DFT results

1. Mo4SeS7 [Cm], +2.25% biaxial strain in the (001) plane: LDA calculated smallest direct gap 1.411 eV